First-principles data

At the r2SCAN+rVV10 level, a BaIn2BiSb(1 0 -1) slab (P2/m) shows a surface formation energy of 0.44 J/m2. According to DFT-r2SCAN, a NbV2Mn6(0 0 1) slab (Fmmm) has a surface formation energy of 1.56 J/m2. According to DFT-r2SCAN, a CuBSeS(2 0 -1) slab (Cc) has a surface formation energy of 0.32 J/m2. At the r2SCAN+D4 level, a Nb2WO5I6(6 0 -1) slab (C2) shows a surface formation energy of 0.15 J/m2. According to DFT-r2SCAN, a VCrAl(11-21) slab (P3m1) has a surface formation energy of 2.23 J/m2. At the DFT-r2SCAN level, a Na3AgSn2(OH)2F10(1 -1 0) slab (P1) shows a surface formation energy of 0.30 J/m2. According to r2SCAN+U, the (11-20) surface of MnHfO3 (P63cm) has a surface formation energy of 1.06 J/m2. At the DFT-r2SCAN level, the (0001) surface of Cd2Sn3S4 (R-3m) (remark: perhaps lowered by a distortion) shows a surface formation energy of 0.10 J/m2. At the DFT-r2SCAN level, a Nb2W6Mn(11-21) slab (P-3m1) shows a surface formation energy of 3.28 J/m2. At the DFT-r2SCAN level, a CoRhS3(11-26) slab (R-3) (nonmagnetic calculation) shows a surface formation energy of 1.13 J/m2. According to DFT-r2SCAN, a Ni2Cu3(01-11) slab (P-3m1) has a surface formation energy of 1.87 J/m2. At the DFT-r2SCAN level, the (213) surface of alpha-CsHF2 (I4/mcm) shows a surface formation energy of 0.21 J/m2. According to DFT-r2SCAN, an ordered Hg0.25Zn0.75S(2 1 0) slab (Pmn21) has a surface formation energy of 0.41 J/m2. According to r2SCAN+rVV10, a MoFeGe(1 0 0) slab (F-43m) (nonmagnetic calculation) has a surface formation energy of 3.35 J/m2. At the DFT-r2SCAN level, a Ti2Mn3CoGa2(1 0 0) slab (Pn-3m) shows a surface formation energy of 1.80 J/m2. According to DFT-r2SCAN, a ScAlCO(01-12) slab (R-3m) has a surface formation energy of 1.60 J/m2. At the DFT-r2SCAN level, a BeThN2(2 1 1) slab (I-42d) (remark: perhaps lowered by a distortion) shows a surface formation energy of 0.33 J/m2. At the DFT-r2SCAN level, a CuCr5S8(0 0 1) slab (I-4m2) shows a surface formation energy of 0.67 J/m2. At the DFT-r2SCAN level, a MnPtO4(1 1 0) slab (I41md) shows a surface formation energy of 1.68 J/m2. At the DFT-r2SCAN level, a diboron trisulfide(1 1 -1) slab (Cc) shows a surface formation energy of 0.08 J/m2. According to r2SCAN+rVV10, the (1 0 0) facet of crocoite (lead chromate) (nonmagnetic calculation) has a surface formation energy of 0.40 J/m2. According to r2SCAN+rVV10, a Zn2SnSb2(0 6 1) slab (Cmcm) has a surface formation energy of 0.56 J/m2. At the DFT-r2SCAN level, a CaYMnC2(1 0 1) slab (Pnma) shows a surface formation energy of 1.02 J/m2. At the DFT-r2SCAN level, a MgFe2Ir4Al(1 0 2) slab (I41/amd) shows a surface formation energy of 2.42 J/m2.